{"formula": "tetragonal Zr₃TiPt₄Pd₈", "sg": "I4/mmm, no. 139", "xc": "HSE06", "energy of mixing from ZrPtPd2 and TiPtPd2 in the P4/mmm structure [meV/atom]": 3.016}